Within DFT (PBEsol), ordered Hf0.2Zr0.8O2 [I4/mmm] (-0.75% (001) biaxial strain) is found to have a perpendicular strain ε_⊥ along the (001) normal of 0.298 %. Within DFT (PBEsol), SrCeAlO4 [I4mm] is found to have an average volume per atom of 12.2 Å3/atom.